Q: What does hybrid DFT (HSE06) give for AgC32Co8Li7O32 (Cm)?
A: The calculated energy band gap is 3.9 eV.